Calculated properties

- wurtzite GaN, N-on-Ga antisite (NGa), charge +3, spin 1/2, about Cs symmetry, nucleus: Ga with 4 N at 1.93 to 1.97 Å, 4.96 Å from the atom with the most spin: HSE06 (remark: rough, as it's sensitive to the k-mesh; the isotropic part lacks core polarization) principal ⁶⁹Ga hyperfine value (smallest in size) -3.20 MHz, principal ⁶⁹Ga hyperfine value (middle in size) -4.31 MHz, principal ⁶⁹Ga hyperfine value (largest in size) -4.33 MHz
- β-Ga2O3 (C2/m), Na on Ga's site, charge -1, spin 1/2, on the Ga site with 6 O at a mean 2.00 Å, about C1 symmetry, nucleus: Ga with 6 O at 1.94 to 2.05 Å, 2.05 Å from the atom with the most spin: HSE06 (remark: the isotropic part lacks core polarization) principal ⁶⁹Ga hyperfine value (smallest in size) -42.7 MHz, principal ⁶⁹Ga hyperfine value (middle in size) -43.0 MHz, principal ⁶⁹Ga hyperfine value (largest in size) -43.7 MHz
- InGaZnO4 (P2/m, no. 10), Sn–vacancy defect pair (SnIn–VIn), Ga and Zn ordered in rows, charge -1, spin 1/2, on the In site with 6 O at a mean 2.19 Å and the In site with 6 O at a mean 2.19 Å, about C1 symmetry, nucleus: Ga with 5 O at 1.87 to 2.16 Å, 4.8 Å from the atom with the most spin: HSE06 (remark: the isotropic part lacks core polarization) principal ⁶⁹Ga hyperfine value (smallest in size) -2.68 MHz, principal ⁶⁹Ga hyperfine value (middle in size) -3.28 MHz, principal ⁶⁹Ga hyperfine value (largest in size) -3.34 MHz